Computed values

## Sr2Ir4SnSb3 (C222, No. 21), phosphorus at the antimony position (P_{Sb}) (5-fold site), 1 out of 9
r²SCAN results
substitution energy E_sub: -0.6 eV